Calculated properties

At the HSE06 level, Ge2SiS6 in Ibam shows a calculated band gap of 2.7 eV.
According to r2SCAN, the (103) surface plane of tetragonal AlCo2 in No. 123 has a WF of 4.8 eV.
At the r2SCANh level, Ba4Zr3TiO12 in I4mm shows a calculated band gap of 4.0 eV.
At the HSE06 level, GdInBr6 in C2 shows a calculated minimum vertical gap between the valence and conduction bands of 3.70 eV.